Computed values

| Compound | Symmetry | System | Method | Vacuum work function [eV] |
|---|---|---|---|---|
| Ru4ZnSi3 | P4/mmm | (001) surface plane | r²SCAN | 4.4 |
| Zr8Ru2N5 | P-3m1 | (0001) surface plane | r²SCAN | 4.2 |